Compound & System & Functional & Remark & Shortest ruthenium–oxygen distance, from the molecule to the surface [Å] & net Bader charge on the adsorbed molecule [e] \\
\hline
a-SiO2 slab with 4.1 surface OH per nm² & RuO4 adsorbed, 1.45 nm² supercell & r²SCAN+rVV10 & one patch of a glass that a learned potential made; the slab has a lower form & 3.24 & -0.02 \\
β-Si3N4(0001) with 6.0 OH/nm² and 6.0 NH/nm² & RuO4 adsorbed, 1.50 nm² supercell & r²SCAN+rVV10 & the slab has a lower form & 3.20 & -0.02 \\